| formula | space group | case | functional | result | expt. |
|---|---|---|---|---|---|
| Ge₂SnSSe₂ | Imm2 | - | r2SCAN meta-GGA | density 5.176 g/cm³; mean distance to the nearest neighbour 2.616 Å; lattice constant a 3.893 Å; lattice constant b 5.752 Å; lattice constant c 13.01 Å; mean distance from the Ge site to its 6 nearest neighbours 2.891 Å | - |
| Fe₇Pt₂Co₅ | P4/mmm | - | DFT (PBEsol) | density 10.84 g/cm³; mean distance to the nearest neighbour 2.457 Å; lattice constant a 2.736 Å; lattice constant c 22.01 Å; mean distance from the Co site to its 12 nearest neighbours 2.532 Å | - |
| In₂ZrSnF₁₀ | C2/m | - | DFT (PBEsol) | density 3.634 g/cm³; mean distance to the nearest neighbour 2.068 Å; lattice constant a 10.04 Å; lattice constant b 7.648 Å; lattice constant c 8.282 Å; β of the conventional cell 115.3 ° | - |
| KRbCd2Ru2Cl12 | C2 | - | r2SCAN meta-GGA | density 3.115 g/cm³; mean distance to the nearest neighbour 2.488 Å; lattice constant a 15.48 Å; lattice constant b 11.34 Å; lattice constant c 6.546 Å; β of the conventional cell 114.9 ° | - |
| ZrSnSi₆C₄Ge₄ | Amm2 | - | r2SCAN meta-GGA | density 4.593 g/cm³; mean distance to the nearest neighbour 2.069 Å; lattice constant a 6.354 Å; lattice constant b 7.624 Å; lattice constant c 10.70 Å; mean distance from the Zr site to its 4 nearest neighbours 2.491 Å | - |
| cubic CsPbCl₃ | Pm-3m | biaxial ε∥ = -3%, (001) plane | DFT (PBEsol) | density 4.438 g/cm³; mean distance to the nearest neighbour 2.965 Å; shortest distance from Cs to its first shell of neighbours 3.844 Å; longest distance from Cs to its first shell of neighbours 3.921 Å; strain normal to the (001) plane 0.871 % | unstrained CsPbCl3 (cubic perovskite, Pm-3m): density 4.168 g/cm³ (323 K, X-ray) |
| GeZr₃O₈ | P-4m2 | - | DFT (PBEsol) | density 6.031 g/cm³; mean distance to the nearest neighbour 2.013 Å; lattice constant a 3.522 Å; lattice constant c 10.53 Å; mean distance from the Ge site to its 4 nearest neighbours 1.969 Å | - |
| Nb₂V₃Mo | R-3m | - | r2SCAN meta-GGA | density 7.713 g/cm³; mean distance to the nearest neighbour 2.681 Å; lattice constant a 5.123 Å; lattice constant c 12.35 Å; mean distance from the V site to its 6 nearest neighbours 2.553 Å | - |
| Nb₄W₂Mo₃ | P-3m1 | - | r2SCAN meta-GGA | density 11.38 g/cm³; mean distance to the nearest neighbour 2.742 Å; lattice constant a 4.543 Å; lattice constant c 8.389 Å; mean distance from the Nb site to its 14 nearest neighbours 2.973 Å | - |
| Pb7Si | P-4m2 | - | r2SCAN meta-GGA | density 7.914 g/cm³; mean distance to the nearest neighbour 2.903 Å; lattice constant a 4.728 Å; lattice constant c 13.88 Å; mean distance from the Pb site to its 4 nearest neighbours 2.958 Å | - |
| ordered Ta₀.₅Nb₀.₅VS₃ | R3 | - | DFT (PBEsol) | density 5.744 g/cm³; mean distance to the nearest neighbour 2.361 Å; lattice constant a 5.731 Å; lattice constant c 17.32 Å; mean distance from the S site to its 4 nearest neighbours 2.406 Å | - |
| HfRuGa₂ | Cmcm | - | r2SCAN meta-GGA | density 10.72 g/cm³; mean distance to the nearest neighbour 2.569 Å; lattice constant a 4.269 Å; lattice constant b 9.716 Å; lattice constant c 6.260 Å; mean distance from the Ru site to its 9 nearest neighbours 2.674 Å | - |
| Ta₄Pd₃Au | Pm | - | r2SCAN meta-GGA | density 15.34 g/cm³; mean distance to the nearest neighbour 2.670 Å; lattice constant a 5.345 Å; lattice constant b 4.604 Å; lattice constant c 5.461 Å; β of the conventional cell 92.46 ° | - |
| Zn2SnMg2Se5 | I4mm | - | r2SCAN meta-GGA | density 5.373 g/cm³; mean distance to the nearest neighbour 2.652 Å; lattice constant a 3.921 Å; lattice constant c 27.87 Å; mean distance from the Zn site to its 6 nearest neighbours 2.774 Å | - |
| CoPt₂ | I4₁/amd | ↑↓↑↓ spin stacking of (110) planes | r2SCAN meta-GGA | density 17.51 g/cm³; mean distance to the nearest neighbour 2.679 Å | - |
| C₂As₄O₄Se₃ | C2/c | - | r2SCAN+D3(BJ) | density 3.857 g/cm³; mean distance to the nearest neighbour 1.818 Å; lattice constant a 14.75 Å; lattice constant b 9.996 Å; lattice constant c 8.634 Å; β of the conventional cell 122.3 ° | - |